Simulation summary

amorphous SiO2 with 4.1 OH per nm², reaction O-H* + SiH3(NiPr2) → O-SiH2(NiPr2)* + H2 (SiH3(NiPr2) = (diisopropylamino)silane), 1.45 nm² cell | r2SCAN+rVV10 (remark: one patch of a glass that a learned potential made; the slab has a lower form) | H-H separation at the saddle point (bond formed in the reaction): 0.84 Å | d<sub>TS</sub>(Si–O) of the bond formed in the reaction: 2.32 Å | d<sub>TS</sub>(O–H) of the bond cleaved in the reaction: 1.55 Å | d<sub>TS</sub>(Si–H) of the bond cleaved in the reaction: 1.79 Å | lower limit on the imaginary-mode wavenumber at the TS: 575 cm⁻¹
freestanding ZrO<sub>2</sub> membrane with (101) faces and 3 cation layers, derived from the tetragonal P42/nmc polymorph, hkl in the 3.6 × 3.6 × 5.2 Å cell setting, O → 2 F substitution at a coverage of 4 per 45 Å² on each surface | one-shot HSE06 on r2SCAN+rVV10 orbitals and geometries (remark: not checked against measurements; it may have no barrier to the lower form; only metastable) | surface energy (mean of both faces, relative to the crystal and free HF and H2O at 0 K): -0.65 J m⁻² | energy with respect to the bulk monoclinic (P21/c) phase and isolated HF and H<sub>2</sub>O molecules at 0 K: -212.7 meV per cation | E<sub>sub</sub> per substitution of 2 F for one O on the pristine slab, using HF and producing H<sub>2</sub>O (negative when energetically favoured): -1.279 eV | ΔIP vs. bare film (bulk VBM reference, mean of both surfaces): 2.69 eV
pair of neutral He and Ag atoms in vacuum, pair energy minus the sum of the isolated-atom energies, lowest state found | scalar-relativistic PBE0 (remark: not checked against measurements) | two-body interaction energy at 0.07 Å separation: 10979.7 eV | two-body interaction energy at 0.1 Å separation: 6374.0 eV | two-body interaction energy at 0.125 Å separation: 4395.6 eV | two-body interaction energy at 0.15 Å separation: 3188.7 eV | two-body interaction energy at 0.2 Å separation: 1880.7 eV | two-body interaction energy at 0.25 Å separation: 1222.6 eV
(2,4-dimethylpentadienyl)(ethylcyclopentadienyl)ruthenium adsorbed on bare RuO2(110), coverage 0.85 per nm², intact | rev-vdW-DF2 | shortest C(adsorbate)-Ru(surface) bond length: 2.24 Å
RuO<sub>4</sub> on clean α-MoO<sub>3</sub>(010), molecular adsorption, coverage 0.77 nm⁻² | r2SCAN+rVV10 | substrate deformation energy E<sub>def</sub>,sub: 0.02 eV | E(adsorbate in adsorbed geometry) − E(relaxed free adsorbate): 0.00 eV | interaction term of the adsorption energy, with adsorbate and surface in their deformed geometries: -0.42 eV | nonlocal dispersion contribution to the adsorption energy: -0.25 eV | adsorption-induced change in zero-point energy: 0.02 eV | highest harmonic ν̃ of the adsorbate: 988 cm⁻¹
bare Ru(0001) slab, reaction Hf(NMe2)4 → C8H23HfN4* + H* (by C-H scission; Hf(NMe2)4 = tetrakis(dimethylamido)hafnium) at a full inhibitor layer of butanal (bound by butanal → C4H7O* + ½ H2; 3.8 per nm²), less one molecule per cell,, slab cell with a surface area of 1.57 nm² | r2SCAN+rVV10 | Bader charge of the reacting Ru atom at the transition state: 0.08 e | Bader charge of the reacting C atom at the transition state: 0.24 e | Bader charge of the reacting H atom at the transition state: -0.07 e
amorphous In-Ga-O with In:Ga = 1:1, In atom (bonded to 4 O; to 5 O without the defect; 1.98 Å from the defect) at an O vacancy (charge 0; the missing O was bonded to 3 In; nearest metals In at 1.8 Å, In at 2.0 Å, In at 2.0 Å, Ga at 3.2 Å and In at 3.6 Å) | HSE06 on r2SCAN geometries (remark: such values missed their lab check, which had only other elements; a learned potential made the glass) | ¹¹⁵In quadrupolar coupling constant C_Q: 234 MHz
TiAlN2 (I41/amd), F trapped at a vacancy of Al, F next to 1 Al and 2 Ti and 4 N, one Ti atom moved from its own site to a site of Al | r²SCAN | QTAIM atomic charge q(F): -0.77 e | V<sub>Bader</sub>(F): 8.7 Å³
zincblende BN | PBEsol (partly with r2SCAN force constants) + Boltzmann transport (3- and 4-phonon scattering) (remark: only informally compared with measurements) | κ<sub>ph</sub> at 300 K for monoisotopic material: 1850 W/mK
Si-N bond breaking by HF + H<sub>3</sub>O⁺ (aqueous, SiO_xN_y cluster model Si(OSiH<sub>3</sub>)(NH<sub>2</sub>)<sub>2</sub>-NHSiH<sub>3</sub>), 3 more waters included explicitly, 1 mol dm⁻³ etchant with its components already associated, proceeds associatively | ωB97M-V/C-PCM//B3LYP-D4 (remark: this method missed its lab check) | ΔG(separated reactants → adduct Int4) at 25 °C: -77.5 kJ mol⁻¹ | free energy of TS5 (2 H transfers) relative to isolated reactants at 25 °C: -75.0 kJ mol⁻¹ | G(fifth intermediate, adduct) − G(separated reactants) at 25 °C: -139.5 kJ mol⁻¹ | G<sub>rel</sub> of the 6th TS (Si–N bond scission, T = 25 °C, zero at separated reactants): -116.5 kJ mol⁻¹ | G<sub>rel</sub> of the product complex (25 °C, reference: infinitely separated reactants): -137.6 kJ mol⁻¹
TiN(111) + 1 ML O (next-layer N sites) + 1/3 ML H (on O), reaction O-H* + WF6 → O-WF5* + HF, slab cell with a surface area of 0.93 nm² | r2SCAN+rVV10 | final-state (FS) bond length of the new W–O bond: 2.03 Å
MgF<sub>2</sub> (P4<sub>2</sub>/mnm), cleavage along the (100) plane, structure type: rutile, bulk interlayer distance at the cut: 0.49 Å, termination: F on each side | r²SCAN | cohesive stress at a rigid separation of 0.15 Å: 9.87 GPa | cohesive stress at a rigid separation of 0.3 Å: 14.9 GPa | cohesive stress at a rigid separation of 0.45 Å: 16.7 GPa | cohesive stress at a rigid separation of 0.49 Å: 16.7 GPa | cohesive stress at a rigid separation of 0.6 Å: 16.4 GPa | cohesive stress at a rigid separation of 0.8 Å: 14.5 GPa
wurtzite GaN (P63mc), Hf on Ga's site, charge +1, no free-carrier scattering, 1e20 defects/cm³ | HSE06 (partly with r2SCAN force constants) + T-matrix and Boltzmann transport (remark: the same calculation in r2SCAN missed its lab check on dopants that give free carriers; the defect's scattering is probably a little low; from a small supercell, whose images affect the defect strongly) | average phonon-defect scattering rate at 1 THz: 0.20 ns⁻¹ | average phonon-defect scattering rate at 1.5 THz: 1.2 ns⁻¹ | average phonon-defect scattering rate at 2 THz: 5.9 ns⁻¹ | average phonon-defect scattering rate at 3 THz: 120 ns⁻¹ | average phonon-defect scattering rate at 4 THz: 88 ns⁻¹ | average phonon-defect scattering rate at 6 THz: 35 ns⁻¹
substitutional nitrogen impurity (N_O) in amorphous In-Ga-Zn-O of composition In:Ga:Zn = 10:1:1, charge state 0, N–In bond lengths 2.05, 2.12 and 2.16 Å | r²SCAN (remark: a learned potential made the glass) | Bader effective charge of that N: -1.11 e
4H-SiC (P6<sub>3</sub>mc), B-C pair (B<sub>Si</sub>–C<sub>i</sub>), 4H polytype, charge +1, Cs symmetry, local vibrational mode: the 5th highest of 5, mostly of atoms other than the defect's C and B, in a phonon gap | r²SCAN (remark: its lab check passed, but had no case like this) | harmonic frequency: 679 cm⁻¹
amorphous InGaZnO4 with 6.9 OH per nm², reaction O-SiH2I* + H2O → O-SiH2(OH)* + HI (co-reactant's ligand exchange; following O-H* + SiH2I2 → O-SiH2I* + HI; the grafted Si is bonded to one O of the surface), 1.16 nm² cell | transition-state theory on ωB97M-V//r2SCAN+rVV10 (remark: r2SCAN+rVV10 missed its lab check on barriers; a higher saddle may lie on the way; a lower path may exist; one patch of a glass that a learned potential made; the products lie above the transition state) | lg(k/s⁻¹), intermediate → TS, at 400 °C: 6.8